Within DFT-r2SCAN, FeCo2Ga (space group P4/mmm) is found to have a net moment of 1.27 μB/atom. Measurements on FeCo2Ga (Fm-3m) find a saturation moment per atom of 1.3 μB (low temperature compared to Tc, SQUID magnetometry).

RbFeI3 (space group P63/mmc) (spins parallel) was studied in DFT-HSE06, where its net moment equals 0.80 μB/atom.

C₃₀H₁₆N₉ (space group P-1, No. 2) (external pressure of 2 GPa) was studied in r²SCAN+D3(BJ), where its net moment equals 0.02 μB/atom.

In1 Mn2 Ti1 (space group P4/mmm, No. 123) (lattice fixed to that of TiMn₂Al) was studied in TM (remark: doubtful), where its net moment equals 0.73 μB/atom.

Ag1 Co3 Nb1 Ni1 (space group R3m, No. 160) (external pressure of 4 GPa) was studied in DFT-r2SCAN, where its net moment equals 0.68 μB/atom.

Within DFT-PBEsol, Cu3 Mo1 S4 (space group P-43m, No. 215) is found to have a net moment of 0.06 μB/atom.

Co4 Fe4 Ge3 Si1 (space group P-1, No. 2) was studied in HSE12s (remark: doubtful: the cells may be in different spin or electronic states, so their differences needn't come from the stated change), where its net moment equals 1.49 μB/atom.

Within DFT (LDA), Hg3 Mn1 Se4 (space group P-43m, No. 215) ((111) plane strained biaxially by +1%) is found to have a net moment of 0.61 μB/atom.

Cr1 N4 Ti4 (space group I4/m, No. 87) was studied in DFT (LDA), where its net moment equals 0.00 μB/atom.

Within DFT-HSE06, Ni5AuIn2 (space group I4/mmm) (on the lattice of CoNi5In2) (remark: doubtful: it relaxed to a cell whose proportions differ from the given one's by over 8%) is found to have a net moment of 0.39 μB/atom.

Within LAK, Cd1 Fe6 Ta1 (space group P4/mmm, No. 123) is found to have a net moment of 1.63 μB/atom.

Ag1 Er1 In1 (space group P-62m, No. 189) was studied in WC, where its net moment equals 0.84 μB/atom.

Within GAM, Cl4 Cs2 F2 Mn1 (space group I4/mmm, No. 139) is found to have a net moment of 0.33 μB/atom.

Ag2 Mn2 Ni1 O6 (space group R3, No. 146) was studied in TM, where its net moment equals 0.18 μB/atom.

Within r²SCAN+rVV10, Fe5 Si1 (space group P-3m1, No. 164) ((0001) plane strained biaxially by -0.5%) is found to have a net moment of 2.04 μB/atom.

Within AM05, Co1 Cr1 F6 (space group R-3, No. 148) (remark: doubtful: the run may have ended in a false, metastable or unconverged electronic or spin state) is found to have a net moment of 0.03 μB/atom.